First-principles data

L12 AlCu3 (space group Pm-3m), at 3 GPa
functional: GGA-PBEsol
lowest optical phonon at the zone centre (negative if imaginary): 171.9 cm⁻¹